Crystal	Theory	Remark	Result
Pt/Cd2SeTe(110) Schottky contact	r2SCAN meta-GGA	-	interface energy 0.43 J/m²
tetragonal CuAl2(110) on a trigonal V6C5(10-12) substrate	r²SCAN+rVV10	-	work of separation 3.38 J/m²; shortest distance across 2.00 Å; contact potential 0.92 eV
Cr(110) on AlF3(10−10) (rhombohedral trifluoride structure)	r²SCAN+rVV10	this method failed a lab check: a work of adhesion's change between two substrates	work of separation 1.04 J/m²; work of adhesion (at most twice the metal's surface energy) 1.04 J/m²; contact angle 132 degrees
PbHfxTi1−xO3 (x = 0.75)/PbHfO3 heterostructure, strained to La0.5Y0.5ScO3 (001)	a dielectric-dependent hybrid with spin–orbit coupling	-	hole barrier from the first layer into the second 0.132 eV; calculated first layer's gap 3.008 eV; calculated second layer's gap 3.059 eV